formula & space group & case & method & V/N [Å^3/atom] \\
\hline
TaWN$_2$ & P3m1 & - & DFT-PBE & 12.6 \\
SbNbP2Cl2 & P-6m2 & under an applied pressure of 1 GPa & PBE+D3(BJ) & 23.0 \\